When C<sub>2</sub>NbTi (space group Pmm2) is calculated with LDA, the cell volume per atom is 10.8 Å^3/atom.